* alpha-WB [I41/amd]: rev-vdW-DF2 nearest-neighbor B-B distance 1.890 angstrom, shortest boron-tungsten distance 2.323 angstrom, nearest-neighbor W-W distance 2.853 angstrom
* tetragonal Mo2B [I4/mcm]: rev-vdW-DF2 nearest-neighbor B-B distance 2.381 angstrom, shortest boron-molybdenum distance 2.375 angstrom, nearest-neighbor Mo-Mo distance 2.650 angstrom
* niobium boride (Nb5B6) [Cmmm]: rev-vdW-DF2 nearest-neighbor B-B distance 1.807 angstrom, shortest boron-niobium distance 2.373 angstrom, nearest-neighbor Nb-Nb distance 2.920 angstrom
* the (22-41)[1-100] symmetric tilt grain boundary in AlB2-type TiB2: DFT-r2SCAN d_min(B-B) 1.69 angstrom, minimum B-Ti internuclear distance 2.22 angstrom, d_min(Ti-Ti) 2.69 angstrom